DFT results

[PET-OMAD-S (machine-learned potential)] ordered AlP0.5As0.5 in Pm: formation enthalpy = -0.5 eV/atom